r²SCAN molecular dynamics run on reconstructed amorphous InGaZnO4 with OH, then OH replaced by Br at 5.2 per nm², recoil ejection of GaBr from the surface, kick along the outward normal to the group GaBr as a whole with ligands that it shared with its neighbours, which has 4 Ga-O and 1 Br-In bonds to the surface and whose Ga lies 2.33 Å below the highest atom, 1.16 nm² cell at 0 K, one trajectory after a recoil of 16.91 eV, the departing fragment being the kicked atoms with any ligands that hung on them, less any that have broken away (remark: a learned potential made the glass) finished: maximum decelerating force on the outgoing fragment = 5.96 eV/Å, Δz of the departing fragment at the maximum restoring force = 0.60 Å
r²SCAN molecular dynamics run on hydroxylated monoclinic HfO2(-111), with 2.3 terminal OH and 2.3 bridging OH per nm², then modified (OH replaced by F: 4.6 per nm²), recoil ejection of Hf from the surface, kick along the outward normal to the Hf atom, which has 5 Hf-O and 2 Hf-F bonds to the surface and lies 1.19 Å below the highest atom, 1.31 nm² cell at 0 K, one trajectory after a recoil of 22.85 eV, the departing fragment being the kicked atoms with any ligands that hung on them, less any that have broken away finished: maximum decelerating force on the outgoing fragment = 8.53 eV/Å, Δz of the departing fragment at the maximum restoring force = 2.02 Å